{"formula": "trigonal hafnium tin sulfide HfSnS4", "sg": "P-3m1", "case": "indium substituting for tin (In_Sn), 1 in 4", "xc": "PET-OMat-S+D3(BJ) (machine-learned potential)", "energy of substitution [eV]": 0.71}
{"formula": "WMoS4", "sg": "P-6m2", "case": "Re substituting for Mo, 1 in 4", "xc": "PBE+D3(BJ)", "energy of substitution [eV]": 1.91}
{"formula": "MoSeTe", "sg": "P-3m1", "case": "Br substituting for Te, under +1.2% of biaxial strain in the (0001) plane (on the ordered crystal's own axes), 1 in 8", "xc": "LDA", "remark": "doubtful: it includes the strain energy of another functional's geometry", "energy of substitution [eV]": 0.22}
{"formula": "TiNiSi4", "sg": "P4/mmm", "case": "Pt substituting for Ni, 1 in 4", "xc": "MACE-MPA-0 (machine-learned potential)", "energy of substitution [eV]": -0.14}
{"formula": "trigonal Mo2SSe2Te", "sg": "P3m1", "case": "phosphorus substituting for selenium (P_Se) (site 1 of 2), 1 in 8", "xc": "PBE+D3(BJ)", "energy of substitution [eV]": 1.12}
{"formula": "TiMoSi", "sg": "Ima2", "case": "Ga substituting for Si, 1 in 8", "xc": "GGA-PBE", "energy of substitution [eV]": 1.11}
{"formula": "trigonal InGaPAs", "sg": "P3m1", "case": "cadmium substituting for indium (Cd_In) (next to 3 As and 1 P), 1 in 8", "xc": "GGA-PBEsol", "energy of substitution [eV]": 0.57}
{"formula": "rhombohedral titanium chromium carbide TiCrC2", "sg": "R-3m", "case": "iron substituting for chromium (Fe_Cr), 1 in 7", "xc": "rev-vdW-DF2", "remark": "doubtful: it includes the strain energy of another functional's geometry", "energy of substitution [eV]": 1.04}
{"formula": "Hf2Zr2CN3", "sg": "R-3m", "case": "W substituting for Zr, 1 in 8", "xc": "r²SCAN", "energy of substitution [eV]": 3.98}
{"formula": "Ti3Al", "sg": "P63/mmc", "case": "In substituting for Al, 1 in 6", "xc": "SevenNet-l3i5 (machine-learned potential)", "energy of substitution [eV]": 0.54}
{"formula": "MoAs", "sg": "P63/mmc", "case": "W substituting for Mo (site 2 of 2), 1 in 16", "xc": "GGA-PBEsol", "energy of substitution [eV]": 0.72}
{"formula": "tetragonal zinc aluminate", "sg": "I4_1/amd", "case": "indium substituting for zinc (In_Zn), 1 in 4", "xc": "MACE-MPA-0 (machine-learned potential)", "energy of substitution [eV]": 1.46}
{"formula": "tetragonal BaAl4 intermetallic", "sg": "I4/mmm", "case": "germanium substituting for aluminum (Ge_Al) (5-fold site), under +1.5% of biaxial strain in the (001) plane, 1 in 20", "xc": "LDA", "energy of substitution [eV]": -0.34}
{"formula": "trigonal Sn3Ge2Si", "sg": "P3m1", "case": "antimony substituting for silicon (Sb_Si), 1 in 4", "xc": "GGA-PBEsol", "remark": "doubtful: it includes the strain energy of another functional's geometry", "energy of substitution [eV]": 0.20}
{"formula": "tetragonal PtNiAl2 intermetallic", "sg": "I4/mmm", "case": "gold substituting for platinum (Au_Pt), 1 in 8", "xc": "r²SCAN", "energy of substitution [eV]": 1.64}
{"formula": "MgZnSe2", "sg": "R3m", "case": "Ag substituting for Zn, 1 in 7", "xc": "r²SCAN", "energy of substitution [eV]": 2.30}